{"formula": "cassiterite (stannic oxide)", "case": "Na interstitial migration, path: the lowest for long-range travel along one line, charge +1", "xc": "r2SCAN", "remark": "not checked against measurements", "migration barrier at a hydrostatic volume change of -1.5% [eV]": 0.283, "migration barrier at a hydrostatic volume change of +1.5% [eV]": 0.243, "migration barrier at -2% biaxial strain in the (001) plane [eV]": 0.326, "migration barrier at +2% biaxial strain in the (001) plane [eV]": 0.208, "migration barrier at -1% strain under uniaxial stress along [100] in the most favourable orientation [eV]": 0.299, "migration barrier at +1% strain under uniaxial stress along [100] in the most favourable orientation [eV]": 0.288}
{"formula": "4H-silicon carbide", "case": "O interstitial migration, path: the lowest for long-range travel within one plane, charge 0", "xc": "r2SCAN", "remark": "a rival form or path lies close; not checked against measurements", "migration barrier at a hydrostatic volume change of -1.5% [eV]": 2.891, "migration barrier at a hydrostatic volume change of +1.5% [eV]": 2.867, "migration barrier at -2% biaxial strain in the (001) plane [eV]": 3.542, "migration barrier at +2% biaxial strain in the (001) plane [eV]": 2.286, "migration barrier at -1% strain under uniaxial stress along [100] in the most favourable orientation [eV]": 3.022, "migration barrier at +1% strain under uniaxial stress along [100] in the most favourable orientation [eV]": 2.746}
{"formula": "MnP-type nickel monosilicide", "case": "Ga–vacancy pair moving on the Ni sublattice, path: the lowest for long-range travel along one line", "xc": "PBEsol", "remark": "a rival form or path lies close; not checked against measurements", "migration barrier at a hydrostatic volume change of -1.5% [eV]": 2.399, "migration barrier at a hydrostatic volume change of +1.5% [eV]": 2.148, "migration barrier at -2% biaxial strain in the (001) plane [eV]": 2.330, "migration barrier at +2% biaxial strain in the (001) plane [eV]": 2.072, "migration barrier at -1% strain under uniaxial stress along [100] [eV]": 2.325, "migration barrier at +1% strain under uniaxial stress along [100] [eV]": 2.219}
{"formula": "hexagonal La2O3", "sg": "P-3m1", "case": "N migration by the interstitial mechanism, path: the lowest for long-range travel within one plane, charge -3", "xc": "r2SCAN", "remark": "a rival form or path lies close; not checked against measurements", "migration barrier at a hydrostatic volume change of -1.5% [eV]": 1.434, "migration barrier at a hydrostatic volume change of +1.5% [eV]": 0.993, "migration barrier at -2% biaxial strain in the (001) plane [eV]": 1.016, "migration barrier at +2% biaxial strain in the (001) plane [eV]": 1.355, "migration barrier at -1% strain under uniaxial stress along [100] in the most favourable orientation [eV]": 1.135, "migration barrier at +1% strain under uniaxial stress along [100] in the most favourable orientation [eV]": 1.152}
{"formula": "α-aluminum oxide", "sg": "R-3c", "case": "K interstitial migration, path: the lowest for long-range travel within one plane, charge +1", "xc": "r2SCAN", "remark": "a rival form or path lies close; not checked against measurements", "migration barrier at a hydrostatic volume change of -1.5% [eV]": 2.744, "migration barrier at a hydrostatic volume change of +1.5% [eV]": 2.803, "migration barrier at -2% biaxial strain in the (001) plane [eV]": 2.327, "migration barrier at -1% strain under uniaxial stress along [100] in the most favourable orientation [eV]": 2.680, "migration barrier at +1% strain under uniaxial stress along [100] in the most favourable orientation [eV]": 2.795}
{"formula": "monoclinic gallium(III) oxide", "case": "Al interstitial migration, path: the lowest for long-range travel along one line, charge +3", "xc": "r2SCAN", "remark": "a rival form or path lies close; not checked against measurements", "migration barrier at a hydrostatic volume change of -1.5% [eV]": 0.747, "migration barrier at a hydrostatic volume change of +1.5% [eV]": 0.758, "migration barrier at +2% biaxial strain in the (001) plane [eV]": 0.740, "migration barrier at -1% strain under uniaxial stress along [100] [eV]": 0.716, "migration barrier at +1% strain under uniaxial stress along [100] [eV]": 0.788}
{"formula": "monoclinic hafnia", "sg": "P21/c", "case": "Zr interstitial migration, path: the lowest for long-range travel along one line, charge +4", "xc": "r2SCAN", "remark": "a rival form or path lies close; not checked against measurements", "migration barrier at a hydrostatic volume change of -1.5% [eV]": 2.520, "migration barrier at a hydrostatic volume change of +1.5% [eV]": 2.204, "migration barrier at -2% biaxial strain in the (001) plane [eV]": 2.211, "migration barrier at +2% biaxial strain in the (001) plane [eV]": 2.431, "migration barrier at -1% strain under uniaxial stress along [100] [eV]": 2.425, "migration barrier at +1% strain under uniaxial stress along [100] [eV]": 2.263}
{"formula": "C", "sg": "Fd-3m", "case": "As migration by the interstitial mechanism, path: the lowest for long-range travel, charge +1", "xc": "r2SCAN", "remark": "a change of spin could lower the barrier; this method missed its lab check", "migration barrier at a hydrostatic volume change of -1.5% [eV]": 8.361, "migration barrier at a hydrostatic volume change of +1.5% [eV]": 8.298, "migration barrier at -2% biaxial strain in the (001) plane in the most favourable orientation [eV]": 8.681, "migration barrier at +2% biaxial strain in the (001) plane in the most favourable orientation [eV]": 8.129, "migration barrier at -1% strain under uniaxial stress along [110] in the most favourable orientation [eV]": 8.423, "migration barrier at +1% strain under uniaxial stress along [110] in the most favourable orientation [eV]": 8.314}
{"formula": "bcc niobium metal", "case": "Al–vacancy pair moving on the Nb sublattice, path: the lowest for long-range travel", "xc": "PBEsol", "remark": "this method makes the host too soft in shear; a rival form or path lies close; an unconfirmed saddle; this method missed its lab check", "migration barrier at a hydrostatic volume change of -1.5% [eV]": 0.640, "migration barrier at a hydrostatic volume change of +1.5% [eV]": 0.588, "migration barrier at -2% biaxial strain in the (110) plane in the most favourable orientation [eV]": 0.581, "migration barrier at +2% biaxial strain in the (110) plane in the most favourable orientation [eV]": 0.595, "migration barrier at -1% strain under uniaxial stress along [100] in the most favourable orientation [eV]": 0.629, "migration barrier at +1% strain under uniaxial stress along [100] in the most favourable orientation [eV]": 0.632}
{"formula": "hexagonal close-packed ruthenium metal", "case": "vanadium–vacancy pair moving on the Ru sublattice, path: the lowest for long-range travel", "xc": "PBEsol", "remark": "a rival form or path lies close; this method missed its lab check", "migration barrier at a hydrostatic volume change of -1.5% [eV]": 2.144, "migration barrier at a hydrostatic volume change of +1.5% [eV]": 2.018, "migration barrier at -2% biaxial strain in the (001) plane [eV]": 2.190, "migration barrier at +2% biaxial strain in the (001) plane [eV]": 1.928, "migration barrier at -1% strain under uniaxial stress along [100] in the most favourable orientation [eV]": 2.053, "migration barrier at +1% strain under uniaxial stress along [100] in the most favourable orientation [eV]": 2.018}
{"formula": "rutile GeO2", "sg": "P42/mnm", "case": "F migration by the interstitial mechanism, path: the lowest for long-range travel along one line, charge +1", "xc": "r2SCAN", "remark": "a rival form or path lies close; not checked against measurements", "migration barrier at a hydrostatic volume change of -1.5% [eV]": 1.596, "migration barrier at a hydrostatic volume change of +1.5% [eV]": 1.671, "migration barrier at +2% biaxial strain in the (001) plane [eV]": 1.689, "migration barrier at -1% strain under uniaxial stress along [100] in the most favourable orientation [eV]": 1.655, "migration barrier at +1% strain under uniaxial stress along [100] in the most favourable orientation [eV]": 1.669}
{"formula": "cubic Pt (platinum)", "sg": "Fm-3m", "case": "B interstitial migration, path: the lowest for long-range travel", "xc": "PBEsol", "remark": "this method missed its lab check", "migration barrier at a hydrostatic volume change of -1.5% [eV]": 1.408, "migration barrier at a hydrostatic volume change of +1.5% [eV]": 1.268, "migration barrier at -2% biaxial strain in the (111) plane in the most favourable orientation [eV]": 1.161, "migration barrier at -1% strain under uniaxial stress along [100] in the most favourable orientation [eV]": 1.337, "migration barrier at +1% strain under uniaxial stress along [100] in the most favourable orientation [eV]": 1.320}
{"formula": "zinc-blende gallium(III) arsenide", "sg": "F-43m", "case": "B–vacancy pair moving on the Ga sublattice, path: the lowest for long-range travel, charge -3", "xc": "r2SCAN", "remark": "this method missed its lab check", "migration barrier at a hydrostatic volume change of -1.5% [eV]": 3.004, "migration barrier at a hydrostatic volume change of +1.5% [eV]": 2.832, "migration barrier at -2% biaxial strain in the (001) plane in the most favourable orientation [eV]": 2.981, "migration barrier at +2% biaxial strain in the (001) plane in the most favourable orientation [eV]": 2.757, "migration barrier at -1% strain under uniaxial stress along [110] in the most favourable orientation [eV]": 2.923, "migration barrier at +1% strain under uniaxial stress along [110] in the most favourable orientation [eV]": 2.858}
{"formula": "alpha-germanium", "case": "Mn interstitial migration, path: the lowest for long-range travel, charge +2", "xc": "r2SCAN", "remark": "this method missed its lab check", "migration barrier at a hydrostatic volume change of -1.5% [eV]": 0.530, "migration barrier at a hydrostatic volume change of +1.5% [eV]": 0.465, "migration barrier at -2% biaxial strain in the (001) plane in the most favourable orientation [eV]": 0.553, "migration barrier at +2% biaxial strain in the (001) plane in the most favourable orientation [eV]": 0.440, "migration barrier at -1% strain under uniaxial stress along [110] in the most favourable orientation [eV]": 0.506, "migration barrier at +1% strain under uniaxial stress along [110] in the most favourable orientation [eV]": 0.479}
{"formula": "m-zirconium dioxide", "case": "Al interstitial migration, path: the lowest for long-range travel within one plane, charge +3", "xc": "r2SCAN", "remark": "not checked against measurements", "migration barrier at a hydrostatic volume change of -1.5% [eV]": 2.206, "migration barrier at a hydrostatic volume change of +1.5% [eV]": 2.283, "migration barrier at +2% biaxial strain in the (001) plane [eV]": 2.054, "migration barrier at -1% strain under uniaxial stress along [100] [eV]": 2.167, "migration barrier at +1% strain under uniaxial stress along [100] [eV]": 2.348}
{"formula": "face-centered cubic iridium", "case": "Co–vacancy pair moving on the Ir sublattice, path: the lowest for long-range travel", "xc": "PBEsol", "remark": "this method missed its lab check", "migration barrier at a hydrostatic volume change of -1.5% [eV]": 2.395, "migration barrier at a hydrostatic volume change of +1.5% [eV]": 2.226, "migration barrier at -1% strain under uniaxial stress along [100] in the most favourable orientation [eV]": 2.278, "migration barrier at +1% strain under uniaxial stress along [100] in the most favourable orientation [eV]": 2.172}